Computed values

RbCu2I3 [Pnma]; r2SCAN + SOC; VB spin splitting: 0.00 meV; spin-splitting coefficient αVB: 0.00 eV Å; conduction-band spin splitting: 0.00 meV; spin-splitting strength α in the conduction band: 0.00 eV Å
Ag₃ZrBr₂Cl₆ [C2/m, monoclinic]; r2SCAN+rVV10; resistivity–mean free path product along the worst axis: 79.3 ×10⁻¹⁶ Ω m²
CaInF3 [R3m]; DFT (r2SCAN); pressure derivative of the band gap: -25.7 meV/GPa; calculated hydrostatic deformation potential of the gap (dE_g/dlnV): 0.82 eV; calculated dE_g^dir/d ln V: 0.75 eV; incompressibility K: 31.9 GPa
EuHfO3Cl [C2/m]; DFT (r2SCAN); size of the spin moment per europium atom with spin-orbit interaction included: 5.91 μ_B; total spin moment (SOC included): 5.98 μB per formula unit
Y4AuInO [Cmcm]; DFT (r2SCAN); −ε1/ε2 at 633 nm: 0.11; total solar absorptance of an opaque surface: 47 %; daylight transmittance of a 10 nm film: 30 %; width of the photon-energy range with hyperbolic dispersion: 0.00 eV; average imaginary part of the interband relative permittivity (800–2500 nm): 29
Y₃Ni₄ [Immm, orthorhombic]; DFT (r2SCAN); unscreened free-carrier plasma energy ħω_p: 3.19 eV; minimum Drude plasma frequency over polarization directions: 1.95 eV; lowest-energy plasmon: 8.93 eV; −ε1/ε2 at 633 nm: 0.20; total solar absorptance of an opaque surface: 40 %; daylight transmittance of a 10 nm film: 21 %
Sr2MgIn7 [P-4m2]; DFT (r2SCAN); electron occupation of the 5s subshell per indium atom: 1.1; DOS-weighted average of E − EF over occupied In 5s states: -6.01 eV; electron occupation of the 5p subshell per indium atom: 2.5; DOS-weighted average of E − EF over occupied In 5p states: -2.88 eV
KSbO3-type Bi₃Ru₃O₁₁; hybrid DFT (HSE06); calculated Eg: 0.30 eV
BaIn₂Si₃O₁₀ [P2₁/m, monoclinic]; DFT (r2SCAN); distance to the convex hull: 0.0 meV/atom; cohesive energy: 5.83 eV/atom; ρ_calc: 4.97 g cm⁻³
MnGe₃I₈ [R3̄m, rhombohedral]; r2SCAN+U+rVV10; electron band mass: 0.40 m₀
CaIrPtSi₂ [I4̄m2, tetragonal]; DFT (r2SCAN); total DOS at the Fermi energy calculated with SOC: 0.33 per eV per atom; SOC-corrected cohesive energy: 5.54 eV/atom
Ba₆Bi₂PSe [P2₁/c, monoclinic]; r2SCAN+rVV10; magnetic moment: 0.10 μB/atom